We ran HSE06 hybrid DFT on Ag6SbAsO8 in P23 (remark: doubtful: the cell and its end members may not have kept one structure) and found that its energy of mixing from Ag3AsO4 and Ag3SbO4 in the P-43n structure is 4.451 meV/atom.